r2SCAN+rVV10 predicts that Fm-3m AgBr(110) on P-1 Te3SeO8(001) has an interfacial work of separation of 0.290 J m-2, a minimum interfacial distance of 2.23 Å and an interface dipole barrier of 1.07 eV.
r2SCAN+rVV10 with HSE06 band edges gives F-43m GaSb(111)A on Fm-3m Li2O(111) a valence band step from the substrate to the film of 3.36 eV and a conduction band step from the substrate to the film of -2.69 eV.
r2SCAN+rVV10 with HSE06 band edges predicts that P6/mmm LaCu2(10-11) on Fm-3m NaBr(100) (remark: this method failed a lab check: a barrier's change between two metals on one substrate) has a ΦBn of 0.933 eV and a ΦBp of 4.40 eV.
r2SCAN+rVV10 with HSE06 band edges predicts that the C2/c Li₃TaO₄(001)/Pm-3m BaSnO₃(100) interface has a valence band step from the substrate to the film of -0.501 eV and a conduction band step from the substrate to the film of 3.07 eV.
r2SCAN+rVV10 gives Fm-3m TiN(100) on C2/c VS4(010) a minimum interfacial distance of 2.53 Å and an interface dipole barrier of -0.912 eV.
r2SCAN meta-GGA gives Pt in contact with amorphous ZrO₂ (remark: a learned potential made the glass) a vacuum WF of the gate electrode with the dielectric removed of 5.36 eV and an unrelaxed work of separation of 1.41 J m-2.
r2SCAN+rVV10 with HSE06 band edges predicts that the P-3m1 Hf₂N₂S(0001)/Pnma SrGd₂O₄(100) interface (remark: 4f levels left out) has a valence band step from the substrate to the film of 1.69 eV and a conduction band step from the substrate to the film of -1.65 eV.
r2SCAN+rVV10 with HSE06 band edges gives Mo0.5W0.5Se2 on WS2 a conduction band step from the bottom layer to the top layer of 0.114 eV.